Computed values

PBE0-D3(BJ)//ωB97X-D3(BJ) run on gas-phase ion-pair formation e⁻ + MoCp2Br → MoCpBr⁺ + Cp⁻ + e⁻ (remark: not checked against measurements) finished: thermochemical threshold energy at 0 K = 8.30 eV
binary-encounter-Bethe (BEB) theory on Hartree-Fock orbitals with an ωB97M-V threshold run on gaseous N2H4, name: hydrazine finished: peak total electron-impact ionization cross section = 5.32 Å²
r2SCAN + harmonic transition-state theory run on Si DB with three Si nearest neighbours near the interface of Si(001)/SiO₂/HfO₂, 0.6 Å into the Si from interface 4, the lower (001) face of Si against SiO2, total charge 0, reaction: Si-H → bare Si + H on a nearby anion (remark: one path at one site in one model; only H's modes are counted; no tunnelling; the same calculation in HSE06 missed its lab check) finished: kinetic isotope effect on the forward rate, hydrogen over deuterium (at 125 °C) = 0.7, kinetic isotope effect on the forward rate, hydrogen over deuterium (at 400 °C) = 1.0
r2SCAN + Boltzmann transport with electron-phonon scattering run on B2 YCd (remark: this method missed its lab check) finished: phonon-limited resistivity at 295 K = 28.1 μΩ cm, electron mean free path at 295 K, as ρλ over the phonon-limited resistivity = 4.58 nm